First-principles data

With HISS, we obtain for Nb3W6TaMo2 (space group Immm) a near-Fermi-level density of states (DOS, window half-width ≈ 0.4 eV) of 0.408 states/eV per atom and an energy relative to the composition-weighted average of NbW2Mo and NbW2Ta in their Immm forms of -3.078 meV atom⁻¹.